DFT results

tetragonal Ta5Mn3 (space group P-4m2, #115)
functional: r2SCAN
remark: the magnetic order is undecided
net spin moment: 0.38 μB/atom

monoclinic Mg8Ru (space group C2/m, #12)
functional: r2SCAN
remark: the magnetic order is undecided
net spin moment: 0.03 μB/atom

monoclinic Sr2CoWO6 (space group C2/m, #12)
functional: r²SCAN+U
net spin moment: 0.00 μB/atom

monoclinic Pr2Dy3Si4 (space group P2_1/c, #14)
functional: r2SCAN
remark: 4f moments left out; the magnetic order is undecided
net spin moment: 0.11 μB/atom